{"compound": "tantalum cluster (n = 5) on a monolayer WS2 support", "system": "most stable of the structures adsorbed flat", "method": "r2SCAN+rVV10", "remark": "the flat form isn't level", "shortest Ta-Ta distance within the cluster [Å]": 2.47, "shortest distance to a surface S atom [Å]": 2.38, "net Bader charge on the cluster [e]": 2.49, "net Hirshfeld spin moment on the cluster [μB]": 0.9, "adhesion energy against the free cluster frozen in this shape (positive if bound) [eV]": 6.09}
{"compound": "cyclo[C(C)CHCHCHCH]_ads → cyclo[C(C)CCHCHCH]_ads + H_ads at the iridium (111) surface", "method": "optB88-vdW//rev-vdW-DF2", "remark": "the same calculation in rev-vdW-DF2 missed its lab check", "activation barrier from the adsorbed reactant [eV]": 0.96}
{"compound": "oxygen vacancy in amorphous Ga–Zn–O (Ga:Zn = 1:1)", "system": "EF − E_CBM = 0, Δμ = 0 with respect to ½O2", "method": "HSE06", "remark": "a learned potential made the glass; not checked against measurements", "standard deviation over samples of the lowest formation energy plus long-range migration barrier (charge +2) [eV]": 0.20}
{"compound": "Pt(PF3)4/SiH4/H2 thermal ALD process for PtSi on Si-terminated PtSi(011) (b < a < c)", "system": "doses: 10 Pa for 2 s then 100 Pa for 10 s then 100 Pa for 10 s, with 5 s purges", "method": "a mean-field microkinetic model on rev-vdW-DF2 (worse than guessing on published processes)", "remark": "this model missed its lab check; growth from the precursor alone may be false; its growth probably isn't truly self-limited; saturation is unsure, as dense layers rebuild the surface; no growth of PtSi; that may be false, as this functional puts deposition too far uphill; not yet steady", "net Pt growth per cycle (100 °C) [atoms/nm²]": 0.00, "net Si growth per cycle (100 °C) [atoms/nm²]": 0.00}
{"compound": "oxygen vacancy in amorphous In–Ga–O (In:Ga = 1:2)", "system": "sample-averaged", "method": "r2SCAN + transition-state theory", "remark": "a learned potential made the glass; not checked against measurements", "log10 of the defect's diffusivity in cm²/s (at 100 °C, Fermi level at the conduction band minimum, with trapping at charge 0)": -19.5, "log10 of the defect's diffusivity in cm²/s (at 200 °C, Fermi level at the conduction band minimum, with trapping at charge 0)": -15.6, "log10 of the defect's diffusivity in cm²/s (at 300 °C, Fermi level at the conduction band minimum, with trapping at charge 0)": -13.0, "log10 of the defect's diffusivity in cm²/s (at 400 °C, Fermi level at the conduction band minimum, with trapping at charge 0)": -11.3}
{"compound": "surface-bound SiCl4 on silicon-terminated TaSi2(10-12)", "method": "detailed balance with unit sticking on optB88-vdW//rev-vdW-DF2", "remark": "the same calculation in rev-vdW-DF2 missed its lab check on binding energies", "log10 of the desorption rate constant in s⁻¹ (200 °C)": 10.7, "log10 of the desorption rate constant in s⁻¹ (300 °C)": 11.5, "log10 of the desorption rate constant in s⁻¹ (400 °C)": 12.0}
{"compound": "solid C6H18Ge2S (SMILES [CH3][Ge]([CH3])([CH3])[S][Ge]([CH3])([CH3])[CH3])", "system": "hypothetical C2/c molecular crystal with 2 formula units in the primitive cell, packing taken from the Si analog", "method": "r2SCAN+rVV10//rev-vdW-DF2", "remark": "the same calculation in rev-vdW-DF2 missed its lab check on differences between like compounds; melting and decomposition are ignored", "log10 of the vapor pressure in Pa (-25 °C)": 0.2, "log10 of the vapor pressure in Pa (25 °C)": 2.8, "log10 of the vapor pressure in Pa (75 °C)": 4.7, "sublimation temperature at a vapor pressure of 1 Torr [K]": 283}
{"compound": "Nb single atom on pristine 1T-phase TiS2 monolayer, free-standing", "method": "RPBE on r2SCAN+rVV10 geometries", "remark": "the same calculation in r2SCAN+rVV10 missed its lab check", "energy relative to the free atom (at the transition state for passing through) [eV]": -4.30}
{"compound": "the gas-phase dissociative electron attachment e⁻ + MoCp2(OH)2 → MoCp2(OH) + OH⁻", "method": "PBE0-D3(BJ)//ωB97X-D3(BJ)", "remark": "not checked against measurements", "thermochemical threshold energy at 0 K [eV]": 1.30}
{"compound": "Ru(10-15) with adsorbed CH3CCH", "method": "optB88-vdW//rev-vdW-DF2", "remark": "the same calculation in rev-vdW-DF2 missed its lab check", "adsorption energy (negative if bound) [eV]": -3.03, "formation energy (against CH4(g) and H2(g)) [eV]": 1.74}
{"compound": "single W atom adsorbed on a suspended 2H-MoSe2 monolayer", "method": "HSE06", "most stable charge with Fermi level in mid gap [e]": 0.00, "highest stable charge [e]": 1, "lowest stable charge [e]": -1}
{"compound": "reaction Ti(CH3CH(CH3)O)(CH3C(CH3)O)* → Ti(CH3CH(CH3)O)* + CH3C(CH3)O* on N/Ti-terminated TiN(100)", "method": "harmonic transition-state theory on r2SCAN+rVV10//rev-vdW-DF2", "remark": "the same calculation in rev-vdW-DF2 missed its lab check on barriers", "log10 of the forward rate constant in s⁻¹ (200 °C)": -13.9, "log10 of the forward rate constant in s⁻¹ (300 °C)": -8.7, "log10 of the forward rate constant in s⁻¹ (400 °C)": -5.1, "log10 of the backward rate constant in s⁻¹ (300 °C, per site at unit coverages)": 7.5}